{"compound": "Ti2Sn3SSe9", "space_group": "P1", "system": "Bi_Se defect (site 6 of 9), on 1 of 18 sublattice sites", "method": "optB88-vdW", "density of states within about 0.4 eV of the Fermi level [states/eV per atom]": 0.304}
{"compound": "Zr3NiCu2Al3", "space_group": "P31m", "system": "neutral Cu-on-Zr antisite, 27-atom cell", "method": "HISS", "density of states within about 0.4 eV of the Fermi level [states/eV per atom]": 0.397}
{"compound": "V3Te", "space_group": "Pm-3n", "method": "r2SCAN+SOC", "density of states within about 0.4 eV of the Fermi level [states/eV per atom]": 0.611}
{"compound": "Hf4PtPd", "space_group": "P4/mmm", "system": "Ti substituting for Hf (next to 9 Hf, 1 Pd and 4 Pt), 12.5% Ti", "method": "HSE06 hybrid DFT", "density of states within about 0.4 eV of the Fermi level [states/eV per atom]": 0.495}
{"compound": "ScIrCoGa", "space_group": "F-43m", "method": "DFT (PBEsol)", "density of states within about 0.4 eV of the Fermi level [states/eV per atom]": 0.358}
{"compound": "HfTaNbWC4", "space_group": "Cm", "method": "r2SCAN meta-GGA", "density of states within about 0.4 eV of the Fermi level [states/eV per atom]": 0.304, "shear modulus (Hill average) [GPa]": 220.7, "Young's modulus (Hill average) [GPa]": 537.7, "energy of mixing from HfNb2WC4 and HfTa2WC4 in the Cm structure [meV/atom]": -0.927, "Poisson's ratio (Hill average)": 0.218, "longitudinal speed of sound in a polycrystal [km/s]": 6.956}
{"compound": "MoNi2Si3", "space_group": "R3m", "system": "Re_Mo defect, on 1 of 4 sublattice sites", "method": "DFT (PBEsol)", "density of states within about 0.4 eV of the Fermi level [states/eV per atom]": 0.497}
{"compound": "Y3Al4Ge2", "space_group": "P31m", "method": "r2SCAN meta-GGA", "density of states within about 0.4 eV of the Fermi level [states/eV per atom]": 0.387}